Computed values

PBE run on monoclinic O4TaV in P2/m, #10 (remark: not the ground state) finished: average distance from the Ta site to its 6 nearest neighbors = 2.001 angstrom
PBE run on monoclinic O8Ta2TiW in Pm, #6 finished: average distance from the Ta site to its 6 nearest neighbors = 2.045 angstrom
PBE run on monoclinic O8RhTa3 in P2/m, #10 finished: average distance from the Ta site to its 6 nearest neighbors = 2.040 angstrom
PBE+D3(BJ) run on WTa3S3Se5 in Pm finished: average distance from the Ta site to its 6 nearest neighbors = 2.533 angstrom
rev-vdW-DF2 run on monoclinic FeTaTe4 in P2/m, #10 finished: average distance from the Ta site to its 6 nearest neighbors = 2.774 angstrom
PBEsol run on ZrTa5N6 in C2/m finished: average distance from the Ta site to its 6 nearest neighbors = 2.198 angstrom
PBEsol run on monoclinic C2Ge4Si5Ta in Pm, #6 finished: average distance from the Ta site to its 6 nearest neighbors = 2.717 angstrom